LiF(100) (Fm-3m) on MgB4(001) (Pnma)
functional: r²SCAN+rVV10
work of separation: 0.593 J/m²
shortest distance across: 2.02 Å
interface dipole: -1.70 eV

Ir2Si(010) (Pnma) on Si(110) (Fd-3m)
functional: r²SCAN+rVV10
remark: this method failed a lab check: work of separation
work of separation: 4.26 J/m²